[r2SCAN meta-GGA] diamond cubic Si [Fd-3m], C on Si's site next to Sn on Si's site: lowest energy found relative to the nearest-neighbour configuration for defects 3.85 Å apart in charge state 0 = 0.24 eV, lowest energy found relative to the nearest-neighbour configuration for defects 4.52 Å apart in charge state 0 = 0.36 eV, lowest energy found relative to the nearest-neighbour configuration for defects 5.45 Å apart in charge state 0 = 0.32 eV
[r2SCAN meta-GGA] wurtzite GaN, As–O complex (AsN–ON): lowest energy found relative to the nearest-neighbour configuration for defects 4.5 Å apart in charge state +1 = 0.09 eV
[r2SCAN meta-GGA] α-Al2O3 [R-3c, rhombohedral], F–Ti complex (FO–TiAl): lowest energy found relative to the nearest-neighbour configuration for defects 3.22 Å apart in charge state +2 = -0.11 eV, lowest energy found relative to the nearest-neighbour configuration for defects 3.43 Å apart in charge state +2 = -0.13 eV, lowest energy found relative to the nearest-neighbour configuration for defects 3.56 Å apart in charge state +2 = -0.16 eV, lowest energy found relative to the nearest-neighbour configuration for defects 3.86 Å apart in charge state +2 = -0.16 eV, lowest energy found relative to the nearest-neighbour configuration for defects 4.16 Å apart in charge state +2 = -0.13 eV, lowest energy found relative to the nearest-neighbour configuration for defects 4.33 Å apart in charge state +2 = -0.16 eV
[r2SCAN meta-GGA] 4H-SiC [P6_3mc, hexagonal], B at the C position paired with vanadium at the Si position: lowest energy found relative to the nearest-neighbour configuration for defects 3.15 Å apart in charge state 0 = 0.29 eV, lowest energy found relative to the nearest-neighbour configuration for defects 3.61 Å apart in charge state 0 = 0.51 eV, lowest energy found relative to the nearest-neighbour configuration for defects 4.4 Å apart in charge state 0 = 0.52 eV
[r2SCAN meta-GGA] bixbyite In2O3, F–Si complex (FO–SiIn): lowest energy found relative to the nearest-neighbour configuration for defects 4.78 Å apart in charge state +2 = 0.63 eV, lowest energy found relative to the nearest-neighbour configuration for defects 4.98 Å apart in charge state +2 = 0.31 eV
[r2SCAN meta-GGA] baddeleyite-type HfO2, Mg–Sc complex (MgHf–ScHf): lowest energy found relative to the nearest-neighbour configuration for defects 4.54 Å apart in charge state -3 = -0.10 eV
[r2SCAN meta-GGA] β-Ga2O3 [C2/m, monoclinic], Be–Ti complex (BeGa–TiGa): lowest energy found relative to the nearest-neighbour configuration for defects 4.47 Å apart in charge state 0 = 0.33 eV
[r2SCAN meta-GGA] zinc blende InP [F-43m, cubic], O–Si complex (OP–SiIn): lowest energy found relative to the nearest-neighbour configuration for defects 4.9 Å apart in charge state +2 = 0.19 eV
[r2SCAN meta-GGA] 2H-WSe2, P–vacancy complex (PSe–VW) (remark: P_Se–v_W can rearrange into a lower defect): lowest energy found relative to the nearest-neighbour configuration for defects 4.14 Å apart in charge state -1 = 0.27 eV, lowest energy found relative to the nearest-neighbour configuration for defects 4.81 Å apart in charge state -1 = 0.51 eV, lowest energy found relative to the nearest-neighbour configuration for defects 5.28 Å apart in charge state -1 = 0.22 eV
[r2SCAN meta-GGA] 2H-WS2 [P6_3/mmc, hexagonal], O–Ta complex (OS–TaW): lowest energy found relative to the nearest-neighbour configuration for defects 3.96 Å apart in charge state -1 = 0.19 eV, lowest energy found relative to the nearest-neighbour configuration for defects 4.6 Å apart in charge state -1 = 0.24 eV, lowest energy found relative to the nearest-neighbour configuration for defects 5.06 Å apart in charge state -1 = 0.19 eV
[r2SCAN meta-GGA] rutile SnO2 [P42/mnm], In on Sn's site next to Sb on Sn's site: lowest energy found relative to the nearest-neighbour configuration for defects 4.76 Å apart in charge state 0 = 0.24 eV
[r2SCAN meta-GGA] alpha-quartz SiO2, C–F complex (CSi–FO): lowest energy found relative to the nearest-neighbour configuration for defects 3.53 Å apart in charge state +1 = 2.18 eV, lowest energy found relative to the nearest-neighbour configuration for defects 3.62 Å apart in charge state +1 = 2.09 eV
[r2SCAN meta-GGA] Ge-I, Al–P complex (AlGe–PGe): lowest energy found relative to the nearest-neighbour configuration for defects 4.01 Å apart in charge state 0 = 0.42 eV, lowest energy found relative to the nearest-neighbour configuration for defects 4.71 Å apart in charge state 0 = 0.48 eV, lowest energy found relative to the nearest-neighbour configuration for defects 5.68 Å apart in charge state 0 = 0.50 eV
[r2SCAN meta-GGA] A-La2O3, F–Zr complex (FO–ZrLa): lowest energy found relative to the nearest-neighbour configuration for defects 4.79 Å apart in charge state +2 = 0.19 eV, lowest energy found relative to the nearest-neighbour configuration for defects 5.15 Å apart in charge state +2 = 0.19 eV
[r2SCAN meta-GGA] sinoite (Si2N2O), B–C complex (BSi–CN) (remark: B_Si–C_N can rearrange into a lower defect): lowest energy found relative to the nearest-neighbour configuration for defects 3.21 Å apart in charge state -2 = -0.26 eV, lowest energy found relative to the nearest-neighbour configuration for defects 3.23 Å apart in charge state -2 = -0.30 eV, lowest energy found relative to the nearest-neighbour configuration for defects 3.47 Å apart in charge state -2 = -0.35 eV, lowest energy found relative to the nearest-neighbour configuration for defects 3.89 Å apart in charge state -2 = -0.52 eV, lowest energy found relative to the nearest-neighbour configuration for defects 3.9 Å apart in charge state -2 = -0.50 eV
[r2SCAN meta-GGA] monoclinic ZrO2, C–Sc complex (CO–ScZr): lowest energy found relative to the nearest-neighbour configuration for defects 4.63 Å apart in charge state -3 = -0.36 eV, lowest energy found relative to the nearest-neighbour configuration for defects 4.94 Å apart in charge state -3 = -0.39 eV